{"formula": "Mo", "sg": "Im-3m", "case": "Cu-O pair (Cu on Mo's site and interstitial O), 108-site supercell", "xc": "PBEsol on rescaled r2SCAN geometries", "remark": "not checked against measurements; the interaction reaches far, so further shells and periodic images may matter", "maximum binding energy among the configurations examined (attraction positive) [eV]": 1.009}
{"formula": "Ru", "sg": "P63/mmc", "case": "Cu-S complex formed by replacing two Ru atoms with one Cu and one S, 96-site supercell", "xc": "PBEsol on rescaled r2SCAN geometries", "remark": "the same calculation in r2SCAN missed its lab check on indium's pairs in Cu and Ag", "maximum binding energy among the configurations examined (attraction positive) [eV]": 0.387}